crystal & space group & system & experiment & functional & remark & result \\
\hline
tungsten triselenide & Pm-3m, #221 & biaxial ε_∥ = +0.8%, (001) plane & - & SOGGA11 & doubtful & energy relative to the unstrained structure 1.784 meV atom⁻¹ \\
Cs2Ag2SiC3 & Pmm2 & - & - & DFT (PBEsol) & doubtful & hole conductivity effective mass (directional harmonic mean) 1.347 m_e \\
AlPbTe3 & P-31m, #162 & - & - & LDA (VWN) & - & density of electronic states g(E) within roughly 0.2 eV on either side of the Fermi level 0.637 states/eV per atom \\
barium sulfate & I4_1/amd, #141 & - & - & PET-OMAD-S (machine-learned potential) & - & elastic stiffness coefficient c11 96.00 GPa; elastic stiffness coefficient c12 8.66 GPa; elastic stiffness coefficient c13 38.97 GPa; elastic stiffness coefficient c33 165.8 GPa; elastic stiffness coefficient c44 19.68 GPa \\
Br4InRb2Tl & P2/m, #10 & - & - & rMS-RPBEl & - & ΔH_f -1.2 eV/atom \\
Ga3PtTa2 & R-3m, #166 & - & - & HISS & - & computed electronic band gap 0.0 eV \\
AsMg2P3Sn2 & C2, #5 & - & - & hybrid DFT (HSE06) & - & minimum first-shell distance around As 2.597 Å; longest As–neighbour distance in the first coordination sphere 2.618 Å \\
CoMnNi2Te8 & C2/m, #12 & - & - & DFT-LDA & not the ground state & density of electronic states g(E) within roughly 0.4 eV on either side of the Fermi level 0.626 states/eV per atom; spin polarisation near the Fermi level -13.83 %; maximum local spin moment 2.648 Bohr magnetons \\
KAgMgS2 & P2/c & - & - & DFT (r2SCAN) & doubtful & hole conductivity effective mass (directional harmonic mean) 0.731 m_e \\
AlInMg6 & P4/mmm, #123 & - & - & mBEEF & doubtful: the k-mesh, or the interpolation on it, may be too coarse & density of electronic states g(E) within roughly 0.2 eV on either side of the Fermi level 0.373 states/eV per atom \\
BiInSn & F-43m, #216 & - & - & hybrid DFT (HSE06) & - & B_0 37 GPa \\
BeZn3SeTe3 & Cm & - & - & DFT (r2SCAN) & - & hole conductivity effective mass (directional harmonic mean) 0.352 m_e \\
As3Ga6P2Sb & P3m1, #156 & - & - & DFT (r2SCAN) & - & ΔH_f -0.4 eV/atom \\
Au2AgSb2Sn & P-4m2 & - & - & PET-OMat-S (machine-learned potential) & - & isotropic shear modulus μ (Hill approximation) 4.88 GPa; Hill-averaged Young's modulus 14.29 GPa; elastic stiffness coefficient c11 77.68 GPa; elastic stiffness coefficient c12 71.33 GPa; elastic stiffness coefficient c13 62.56 GPa; elastic stiffness coefficient c33 74.09 GPa \\
GaWZn2 & P4/mmm, #123 & - & - & DFT (PBEsol) & - & elastic stiffness coefficient c13 138.8 GPa; elastic stiffness coefficient c33 197.9 GPa; elastic stiffness coefficient c44 92.70 GPa; direction-averaged Drude plasma frequency 5.288 eV; basal-plane Drude plasma energy ħω_p 5.553 eV; ħω_p,c 4.711 eV \\
CoNi5 & P4/mmm, #123 & - & - & DFT (PBEsol) & - & lowest Γ-point phonon frequency excluding acoustic modes (imaginary reported as negative) 115.8 cm-1 \\
magnesium boron nitride & P4/mmm, #123 & - & - & PET-OMAD-S (machine-learned potential) & - & elastic stiffness coefficient c44 38.15 GPa; ν_VRH 0.283; aggregate compressional wave velocity V_P 8.539 km/s; polycrystalline shear wave velocity 4.697 km/s; Debye temperature derived from elastic moduli 707.4 K \\
CsF3Ge & R3c, #161 & - & - & DFT (PBEsol) & - & total (electronic + ionic) dielectric constant 7 \\
La2C2N4IBr & Pm & - & - & DFT (PBEsol) & - & B_0 76 GPa \\
B2ReV & Amm2, #38 & - & - & AM05 & - & density of electronic states g(E) within roughly 0.2 eV on either side of the Fermi level 0.498 states/eV per atom; mean carrier speed at the Fermi energy 4.771 10⁵ m/s \\
I5KNa4 & R-3m, #166 & - & - & DD-r2SCANH+SOC & - & computed min. direct gap 5.809 eV \\
Ag4SbSn & P4/mmm, #123 & biaxial ε_∥ = +0.5%, (110) plane & - & DFT (PBEsol) & - & computed electronic band gap 0.0 eV \\
CdHgS2 & P-4m2, #115 & pressurized to 4 GPa & - & hybrid DFT (HSE06) & - & relative volume change -5.711 % \\
zinc telluride & R3m, #160 & - & ZnTe (F-43m): band gap 2.26 eV (298 K) & hybrid DFT (HSE06) & - & computed electronic band gap 2.3 eV \\